compound  symmetry  case  functional  remark  result
Hf8Zr4AlGa3  Fmm2, orthorhombic  -  PET-OMat-S (machine-learned potential)  doubtful: the cell and its end members may not have kept one structure  energy of mixing from Hf2ZrAl and Hf2ZrGa in the Pmm2 structure 1.021 meV/atom
Ti2CrN3 (010)  Immm, orthorhombic  4.2-Å-thick slab  GGA-PBE  -  density of states within about 0.2 eV of the Fermi level 0.429 states/eV per atom; spin polarisation near the Fermi level 2.18 %; largest spin moment on one atom 2.169 μB
akimotoite (magnesium metasilicate)  -  (0001) surface, 18.3-Å-thick slab  GGA-PBEsol  -  electron affinity 0.97 eV
D023 ZrAl3  I4/mmm  neutral Al vacancy (site 3 of 3), 40-atom cell  GGA-PBEsol  -  density of states within about 0.4 eV of the Fermi level 0.303 states/eV per atom